At the LAK with a full core hole on r2SCAN geometries level, an O atom (neighbours Zn at 1.85 Å (which has 3 O), Ga at 1.88 Å (4 O), Zn at 2.00 Å (4 O), Zn at 2.09 Å (4 O)) in low-density amorphous InGaZnO4 (5.24 g/cm³) (defect-free, quenched sample 5, rearranged to a lower form, 1 eV broadening, energy scale calibrated to ZnO's measured peak) (remark: not checked against measurements; a learned potential made the glass) shows a peak absorption cross section at the oxygen K edge (1st peak out of 2) of 1.17 Mb and an absolute height of the 2nd of 2 peaks in the oxygen K-edge absorption spectrum of 0.47 Mb.
At the r2SCAN with half a core hole level, an O atom (of a hydroxyl; neighbours Zn at 2.04 Å (which has 4 O), In at 2.20 Å (6 O), Zn at 2.25 Å (4 O); H at 0.965 Å; 0.97 Å from the defect) at interstitial H (charge +1; as a hydroxyl; nearest metals Zn at 2.6 Å, In at 2.7 Å, Zn at 2.8 Å, In at 2.9 Å and In at 3.2 Å) in amorphous In-Zn mixed oxide with a molar In-to-Zn ratio of 5:1 (1 eV broadening, energy scale calibrated to ZnO's measured peak) (remark: not checked against measurements; a learned potential made the glass) shows a peak absorption cross section at the oxygen K edge (1st peak out of 3) of 1.40 Mb, an absolute height of the 2nd of 3 peaks in the oxygen K-edge absorption spectrum of 1.12 Mb and an O K-edge XANES peak cross-section (peak 3 of 3) of 0.50 Mb.
According to r2SCAN with half a core hole, an O atom (of a hydroxyl; neighbours Zn at 1.97 Å (which has 4 O), Zn at 2.00 Å (4 O), Zn at 2.38 Å (4 O); H at 0.982 Å; 0.98 Å from the defect) at interstitial H (charge +1; as a hydroxyl; nearest metals Zn at 2.3 Å, Zn at 2.4 Å, Ga at 2.8 Å, Zn at 3.1 Å and Ga at 3.2 Å) in amorphous In-Ga-Zn-O (In:Ga:Zn = 1:1:2) (1 eV broadening, energy scale calibrated to ZnO's measured peak) (remark: not checked against measurements; a learned potential made the glass) has a peak absorption cross section at the oxygen K edge (1st peak out of 3) of 1.09 Mb, an absolute height of the 2nd of 3 peaks in the oxygen K-edge absorption spectrum of 0.95 Mb and an O K-edge XANES peak cross-section (peak 3 of 3) of 0.49 Mb.
According to r2SCAN with a full core hole, an O atom (neighbours In at 2.06 Å (which has 5 O), In at 2.09 Å (6 O), In at 2.15 Å (6 O)) in amorphous In-Zn mixed oxide with a molar In-to-Zn ratio of 2:1 (defect-free, quenched sample 7, 1 eV broadening, energy scale calibrated to ZnO's measured peak) (remark: not checked against measurements; a learned potential made the glass) has a peak absorption cross section at the oxygen K edge (1st peak out of 4) of 0.99 Mb, an absolute height of the 2nd of 4 peaks in the oxygen K-edge absorption spectrum of 0.75 Mb, an O K-edge XANES peak cross-section (peak 3 of 4) of 0.48 Mb and a cross section at the 4th of 4 maxima in the O K-edge XANES of 0.39 Mb.
According to r2SCAN with half a core hole, an O atom (neighbours Zn at 1.91 Å (which has 4 O), Zn at 1.91 Å (4 O), In at 2.07 Å (6 O)) in amorphous In-Ga-Zn oxide (In:Ga:Zn = 2:1:2) (defect-free, quenched sample 7, 1 eV broadening, energy scale calibrated to ZnO's measured peak) (remark: not checked against measurements; a learned potential made the glass) has a peak absorption cross section at the oxygen K edge (1st peak out of 3) of 1.08 Mb, an absolute height of the 2nd of 3 peaks in the oxygen K-edge absorption spectrum of 0.85 Mb and an O K-edge XANES peak cross-section (peak 3 of 3) of 0.40 Mb.
At the LAK with a full core hole on r2SCAN geometries level, an O atom (neighbours Ga at 1.82 Å (which has 5 O), Zn at 1.94 Å (4 O), In at 2.10 Å (6 O)) in amorphous In-Ga-Zn oxide (In:Ga:Zn = 5:1:6) (defect-free, quenched sample 6, 1 eV broadening, energy scale calibrated to ZnO's measured peak) (remark: not checked against measurements; a learned potential made the glass) shows a peak absorption cross section at the oxygen K edge (1st peak out of 2) of 1.02 Mb and an absolute height of the 2nd of 2 peaks in the oxygen K-edge absorption spectrum of 0.67 Mb.
At the r2SCAN with half a core hole level, an O atom (neighbours In at 2.07 Å (which has 5 O), In at 2.13 Å (6 O), In at 2.24 Å (6 O), In at 2.29 Å (5 O)) in amorphous In-Ga-Zn oxide (In:Ga:Zn = 2:1:1) (defect-free, quenched sample 5, 1 eV broadening, energy scale calibrated to ZnO's measured peak) (remark: not checked against measurements; a learned potential made the glass) shows a peak absorption cross section at the oxygen K edge (1st peak out of 3) of 1.13 Mb, an absolute height of the 2nd of 3 peaks in the oxygen K-edge absorption spectrum of 0.87 Mb and an O K-edge XANES peak cross-section (peak 3 of 3) of 0.83 Mb.
According to r2SCAN with half a core hole, an O atom (neighbours In at 2.08 Å (which has 6 O), In at 2.09 Å (6 O), In at 2.14 Å (6 O)) in amorphous In-Ga-Zn-O (In:Ga:Zn = 2:3:1) (defect-free, quenched sample 7, 1 eV broadening, energy scale calibrated to ZnO's measured peak) (remark: not checked against measurements; a learned potential made the glass) has a peak absorption cross section at the oxygen K edge (1st peak out of 2) of 1.46 Mb and an absolute height of the 2nd of 2 peaks in the oxygen K-edge absorption spectrum of 0.91 Mb.
According to r2SCAN with half a core hole, an O atom (neighbours Zn at 1.89 Å (which has 4 O), Zn at 1.91 Å (4 O), Zn at 1.92 Å (4 O)) in amorphous Ga-Zn mixed oxide with a molar Ga-to-Zn ratio of 1:5 (defect-free, quenched sample 6, 1 eV broadening, energy scale calibrated to ZnO's measured peak) (remark: not checked against measurements; a learned potential made the glass) has a peak absorption cross section at the oxygen K edge (1st peak out of 3) of 1.13 Mb, an absolute height of the 2nd of 3 peaks in the oxygen K-edge absorption spectrum of 1.10 Mb and an O K-edge XANES peak cross-section (peak 3 of 3) of 0.62 Mb.
At the r2SCAN with a full core hole level, an O atom (neighbours Ga at 1.85 Å (which has 4 O), Ga at 1.87 Å (4 O), Ga at 1.91 Å (4 O); 2.35 Å from the defect) at an O vacancy (charge +2; the missing O was bonded to 4 Ga; nearest metals Ga at 2.1 Å, Ga at 2.1 Å, Ga at 2.1 Å, Ga at 2.2 Å and Ga at 3.3 Å) in amorphous In-Ga mixed oxide with a molar In-to-Ga ratio of 1:2 (1 eV broadening, energy scale calibrated to ZnO's measured peak) (remark: not checked against measurements; a learned potential made the glass) shows a peak absorption cross section at the oxygen K edge (1st peak out of 4) of 1.03 Mb, an absolute height of the 2nd of 4 peaks in the oxygen K-edge absorption spectrum of 0.95 Mb, an O K-edge XANES peak cross-section (peak 3 of 4) of 0.81 Mb and a cross section at the 4th of 4 maxima in the O K-edge XANES of 0.56 Mb.
According to r2SCAN with half a core hole, an O atom (of a hydroxyl; neighbours Zn at 1.97 Å (which has 4 O), In at 2.11 Å (5 O); H at 0.967 Å; 0.97 Å from the defect) at interstitial H (charge +1; as a hydroxyl; nearest metals Zn at 2.5 Å, In at 2.6 Å, Ga at 2.6 Å, In at 3.3 Å and Ga at 3.4 Å) in amorphous In-Ga-Zn oxide (In:Ga:Zn = 4:2:3) (1 eV broadening, energy scale calibrated to ZnO's measured peak) (remark: not checked against measurements; a learned potential made the glass; includes a lasting rearrangement of the glass) has a peak absorption cross section at the oxygen K edge (1st peak out of 2) of 1.22 Mb and an absolute height of the 2nd of 2 peaks in the oxygen K-edge absorption spectrum of 0.78 Mb.
According to LAK with a full core hole on r2SCAN geometries, an O atom (neighbours Zn at 2.03 Å (which has 4 O), In at 2.08 Å (5 O), Zn at 2.09 Å (5 O), In at 2.20 Å (6 O)) in amorphous In-Ga-Zn oxide (In:Ga:Zn = 1:3:6) (defect-free, quenched sample 5, 1 eV broadening, energy scale calibrated to ZnO's measured peak) (remark: not checked against measurements; a learned potential made the glass) has a peak absorption cross section at the oxygen K edge (1st peak out of 2) of 0.92 Mb and an absolute height of the 2nd of 2 peaks in the oxygen K-edge absorption spectrum of 0.71 Mb.
At the r2SCAN with a full core hole level, an O atom (neighbours Ga at 1.87 Å (which has 4 O), Ga at 1.88 Å (4 O), Ga at 1.90 Å (4 O)) in amorphous In-Ga oxide (In:Ga = 1:5) (defect-free, quenched sample 3, rearranged to a lower form, 1 eV broadening, energy scale calibrated to ZnO's measured peak) (remark: not checked against measurements; a learned potential made the glass) shows a peak absorption cross section at the oxygen K edge (1st peak out of 3) of 1.15 Mb, an absolute height of the 2nd of 3 peaks in the oxygen K-edge absorption spectrum of 1.14 Mb and an O K-edge XANES peak cross-section (peak 3 of 3) of 1.08 Mb.
At the LAK with a full core hole on r2SCAN geometries level, an O atom (neighbours Ga at 1.80 Å (which has 4 O), In at 2.10 Å (5 O), In at 2.16 Å (6 O)) in amorphous In-Ga-Zn-O (In:Ga:Zn = 3:2:1) (defect-free, quenched sample 6, 1 eV broadening, energy scale calibrated to ZnO's measured peak) (remark: not checked against measurements; a learned potential made the glass) shows a peak absorption cross section at the oxygen K edge (1st peak out of 2) of 1.35 Mb and an absolute height of the 2nd of 2 peaks in the oxygen K-edge absorption spectrum of 0.77 Mb.
According to r2SCAN with half a core hole, an O atom (neighbours Ga at 1.85 Å (which has 4 O), Ga at 1.98 Å (5 O), In at 2.20 Å (6 O), Zn at 2.24 Å (5 O)) in amorphous In-Ga-Zn-O (In:Ga:Zn = 1:4:1) (defect-free, quenched sample 3, 1 eV broadening, energy scale calibrated to ZnO's measured peak) (remark: not checked against measurements; a learned potential made the glass) has a peak absorption cross section at the oxygen K edge (1st peak out of 3) of 1.33 Mb, an absolute height of the 2nd of 3 peaks in the oxygen K-edge absorption spectrum of 1.10 Mb and an O K-edge XANES peak cross-section (peak 3 of 3) of 0.41 Mb.
At the LAK with a full core hole on r2SCAN geometries level, the mean spectrum of 8 random O atoms in amorphous In-Zn mixed oxide with a molar In-to-Zn ratio of 1:2 (defect-free, quenched sample 2, 1 eV broadening, energy scale calibrated to ZnO's measured peak) (remark: not checked against measurements; a learned potential made the glass) shows a peak absorption cross section at the oxygen K edge (1st peak out of 2) of 0.93 Mb and an absolute height of the 2nd of 2 peaks in the oxygen K-edge absorption spectrum of 0.73 Mb.